At the G0W0 with the Wannier-Mott model (from r²SCAN) level, BaSc2Te4 [Pnma] (remark: with the binding by the Wannier-Mott model) shows a computed optical band gap (G0W0-BSE) of 1.42 eV and a lowest direct exciton energy (G0W0+BSE) of 1.42 eV.
According to G0W0 with the Bethe-Salpeter equation (from r²SCAN), monticellite (CaMgSiO4) [Pnma] has a computed optical band gap (G0W0-BSE) of 7.26 eV, a lowest direct exciton energy (G0W0+BSE) of 7.26 eV and a computed exciton binding energy Eb accounted for in the optical band gap of 0.79 eV.
According to G0W0 with the Bethe-Salpeter equation (from r²SCAN), CaGeO3 perovskite [Pnma, No. 62] (remark: estimated for the indirect exciton, with the direct one at 4.27 eV) has a computed optical band gap (G0W0-BSE) of 4.21 eV.
At the G0W0 with the Bethe-Salpeter equation (from r²SCAN) level, SrCaMgSi2O7 [P21, No. 4] (remark: estimated for the indirect exciton, with the direct one at 7.27 eV) shows a computed optical band gap (G0W0-BSE) of 6.87 eV.
At the G0W0 with the Bethe-Salpeter equation (from r²SCAN) level, CsZnScS3 [Cmcm, No. 63] (remark: estimated for the indirect exciton, with the direct one at 3.50 eV) shows a computed optical band gap (G0W0-BSE) of 3.44 eV.
According to G0W0 with the Bethe-Salpeter equation (from r²SCAN), YAlGeO5 [Pbam] has a computed optical band gap (G0W0-BSE) of 6.40 eV, a lowest direct exciton energy (G0W0+BSE) of 6.40 eV and a computed exciton binding energy Eb accounted for in the optical band gap of 0.49 eV.
At the G0W0 with the Bethe-Salpeter equation (from r²SCAN) level, ordered Hf0.75Ti0.25O2 [I-42m, No. 121] (remark: estimated for the indirect exciton, with the direct one at 4.93 eV) shows a computed optical band gap (G0W0-BSE) of 4.78 eV.
At the G0W0 with the Bethe-Salpeter equation (from r²SCAN) level, Sr2Si5N8 [Pmn21, No. 31] shows a computed optical band gap (G0W0-BSE) of 4.63 eV, a lowest direct exciton energy (G0W0+BSE) of 4.66 eV and a computed exciton binding energy Eb accounted for in the optical band gap of 0.47 eV. Experimentally, it has an optical gap of 4.4 eV (approximate, reflection spectrum).
At the G0W0 with the Bethe-Salpeter equation (from r²SCAN) level, Mg2TeO5 [Cmcm, No. 63] shows a computed optical band gap (G0W0-BSE) of 4.65 eV, a lowest direct exciton energy (G0W0+BSE) of 4.65 eV and a computed exciton binding energy Eb accounted for in the optical band gap of 0.77 eV.
According to G0W0 with the Bethe-Salpeter equation (from r²SCAN), rocksalt KCl [Fm-3m, No. 225] has a computed optical band gap (G0W0-BSE) of 7.38 eV, a lowest direct exciton energy (G0W0+BSE) of 7.38 eV and a computed exciton binding energy Eb accounted for in the optical band gap of 1.13 eV. In experiments on it, the band gap is 8.4 eV (direct).
At the G0W0 with the Wannier-Mott model (from r²SCAN) level, In5As3S3 [Pmm2] (remark: with the binding by the Wannier-Mott model) shows a computed optical band gap (G0W0-BSE) of 1.11 eV and a lowest direct exciton energy (G0W0+BSE) of 1.11 eV.
At the G0W0 with the Wannier-Mott model (from r²SCAN) level, InRhO3 perovskite (remark: with the binding by the Wannier-Mott model) shows a computed optical band gap (G0W0-BSE) of 1.41 eV and a lowest direct exciton energy (G0W0+BSE) of 1.41 eV.